Simulation summary

| crystal | symmetry | case | method | remark | result | observed |
|---|---|---|---|---|---|---|
| Mg3VRh4 | R-3m | (10-10) surface, 3.7 Å film | HSE06 | doubtful: it includes the strain energy of another functional's geometry | surface energy σ 1.96 J/m2 | - |
| Sc8Ag4LiMg2Cu | No. 44 | - | PET-OMat-S (machine-learned potential) | - | formation energy from the elements -0.15 eV/atom | - |
| AlB2P2As | No. 119 | (100) face, 8.6-Å-thick slab | HSE12 | - | VBM depth below vacuum 5.12 eV | - |
| ordered Cd0.8Zn0.2Se0.2Te0.8 | No. 119 | - | Stillinger-Weber (force field) | - | volume 31.5 Å³/atom | - |
| YCu4P2 | No. 136 | - | r2SCAN | - | lattice parameter a 7.212 Å; c-axis lattice parameter 3.777 Å; mass per unit volume 6.847 g/cc; mean nearest-neighbour (NN) spacing 2.396 Å; minimum atomic pair distance r_min 2.316 Å | - |
| RuI3 | P63/mcm | - | r2SCAN+rVV10 | - | lattice parameter a 6.973 Å; c-axis lattice parameter 6.145 Å | a = 6.982, c = 6.231 Å (hexagonal) |
| Y8Sb3PTe4 | No. 166 | neutral antisite Sb on the Y sublattice (Sb_Y) (next to 3 Sb and 3 Te), 32 atoms/cell | PBEsol | - | electronic density of states near the Fermi level (within about 0.4 eV) 0.398 states/eV per atom | - |
| ZrCo2Zn | Fm-3m | Mn substituting for Co, 1 in 16 | optPBE-vdW | - | ΔE_sub 0.96 eV | - |
| ordered Hf0.5Zr0.5W2 | No. 216 | - | optB88-vdW | - | electronic density of states near the Fermi level (within about 0.4 eV) 0.489 states/eV per atom | - |
| ScAl2CNO | No. 166 | substitutional Lu on the Sc site (Lu_Sc) (next to 6 C), 1 of 6 replaced | PBEsol | - | ΔE_sub 0.43 eV | - |
| ordered Ga0.5Al0.5Sb0.5P0.5 | No. 6 | - | PBEsol | - | volume 24.3 Å³/atom | - |
| VMo2B2 | No. 127 | - | PET-OMAD-S (machine-learned potential) | - | lowest optical phonon frequency at Γ (imaginary shown as negative) 156.3 1/cm | - |
| Hf2ReS3Se2Te | Cm | - | LDA | doubtful: it includes the strain energy of another functional's geometry | formation energy referenced to the Cm phases of Hf3S3Se2Te and Re3S3Se2Te -84.86 meV/atom | - |
| Hf2Zr2Co2In5 | No. 10 | - | HSE06 | - | electronic density of states near the Fermi level (within about 0.4 eV) 0.361 states/eV per atom | - |
| CaMgGa2 | No. 123 | - | HSEsol | - | electronic density of states near the Fermi level (within about 0.4 eV) 0.269 states/eV per atom | - |
| TiSnPt2Se8 | No. 12 | neutral missing Se atom (v_Se) (site 4 of 4), 24 atoms/cell | HSE12s | - | electronic density of states near the Fermi level (within about 0.4 eV) 0.170 states/eV per atom | - |